Computed values

monoclinic Th(SO4)(TeO3) [No. 14]; r2SCAN+rVV10; elastic tensor component C11: 71.6 GPa; elastic tensor component C12: 21.3 GPa; elastic tensor component C13: 44.2 GPa; elastic tensor component C22: 137 GPa; elastic tensor component C23: 32.2 GPa; elastic tensor component C33: 142 GPa